Within DFT (PBE), Ti2CN (space group P3m1) is found to have a volume of 9.9 Å^3/atom.